rev-vdW-DF2//r²SCAN+rVV10 run on SiO2 (amorphous, OH coverage 4.1 nm⁻²), reaction (O)2AlCl* + H2O → (O)2Al(OH)* + HCl (co-reactant's ligand exchange; following O-H* + AlCl3 → O-AlCl2* + HCl and then O-H* + O-AlCl2* → (O)2AlCl* + HCl; the grafted Al is bonded to two O and one OH of the surface), lateral cell size 1.45 nm² (remark: r2SCAN+rVV10 missed its lab check on barriers; a lower path may exist; no saddle was found; one patch of a glass that a learned potential made) finished: E_a (from the adsorbed state) = 1.74 eV, effective activation barrier E_eff (maximum height of any state above any preceding state, desorption included) = 1.74 eV